First-principles data

- RhAs (space group Pnma), (100) surface, 5.6 Å film: r2SCAN γ_surf 1.61 J/m²
- trigonal Ru2Co (space group P-3m1, #164), (0001) face, 6.3 Å thin film: r2SCAN (remark: doubtful) γ_surf 2.61 J/m²
- TaMo8 (space group I4/mmm), (110) surface, 13.3 Å film: HSE12s (remark: doubtful: it includes the strain energy of another functional's geometry) γ_surf 3.36 J/m²
- tetragonal SrAuCuSi2 (space group I-4m2, #119), (100) face, 4.2 Å thin film: vdW-DF3-opt2 (remark: doubtful: it includes the strain energy of another functional's geometry) γ_surf 1.12 J/m²
- cubic Ba2CaRuO6 (space group Fm-3m, #225), (110) face, 11.7 Å thin film: MACE-MPA-0 (machine-learned potential) (remark: not the ground state) γ_surf 0.90 J/m²
- monoclinic BaPt2GeBi (space group P21/m, #11), (100) face, 4.8 Å thin film: PBEsol γ_surf 0.66 J/m²
- hexagonal SrPdIn (space group P-62m, #189), (10-10) face, 19.6 Å thin film: r2SCAN γ_surf 0.79 J/m²
- CaAg4ZnGa2 (space group R-3m), (10-10) surface, 5.1 Å film: HSE06 (remark: doubtful: it includes the strain energy of another functional's geometry) γ_surf 0.62 J/m²
- orthorhombic Mn2Fe2Co (space group Fmmm, #69), (010) face, 3.9 Å thin film: WC (remark: doubtful: it includes the strain energy of another functional's geometry) γ_surf 2.99 J/m²
- tetragonal SrCa2Pd2 (space group P4/mbm, #127), (100) face, 15.8 Å thin film: r2SCAN γ_surf 0.67 J/m²
- trigonal ScTlGeBr6 (space group P312, #149), (11-20) face, 7.0 Å thin film: HISS+SOC (remark: doubtful: it includes the strain energy of another functional's geometry) γ_surf 0.09 J/m²
- InSnBi (space group P3m1), (11-20) surface, 5.1 Å film: PBEsol γ_surf 0.40 J/m²
- monoclinic Zn3Se2Te (space group Cc, #9), (010) face, 6.1 Å thin film: r²SCAN+D4 γ_surf 0.47 J/m²
- LaAlSi2 (space group P-3m1), (11-20) surface, 6.2 Å film: r2SCAN γ_surf 0.96 J/m²
- tetragonal K2RuCl4Br2 (space group I4/mmm, #139), (100) face, 10.4 Å thin film: r²SCAN+D3(BJ)-ATM γ_surf 0.16 J/m²
- hexagonal Y4SnC2Bi (space group P-6m2, #187), (11-20) face, 3.6 Å thin film: r2SCAN γ_surf 0.93 J/m²
- Ta3Ni2 (space group I4/mmm), (110) surface, 4.5 Å film: r2SCAN γ_surf 2.50 J/m²
- monoclinic CdSbSe2I (space group C2/m, #12), (100) face, 13.5 Å thin film: r2SCAN γ_surf 0.19 J/m²
- tetragonal BaCo2N2 (space group I4/mcm, #140), (101) face, 10.0 Å thin film: r2SCAN γ_surf 1.13 J/m²
- orthorhombic ScZnIn2 (space group Cmcm, #63), (001) face, 7.4 Å thin film: r²SCAN+rVV10 γ_surf 1.00 J/m²
- tetragonal CaMgGa3 (space group I-4m2, #119), (100) face, 4.2 Å thin film: AM05 (remark: doubtful: it includes the strain energy of another functional's geometry) γ_surf 0.90 J/m²
- NbCo (space group Pnma), (010) surface, 4.0 Å film: r²SCAN+rVV10 γ_surf 2.81 J/m²
- orthorhombic ScNiP (space group Pnma, #62), (001) face, 7.0 Å thin film: WC (remark: doubtful: it includes the strain energy of another functional's geometry) γ_surf 2.31 J/m²
- L12 PtNi3 (space group Pm-3m, #221), (111) face, 4.2 Å thin film: LDA γ_surf 2.31 J/m²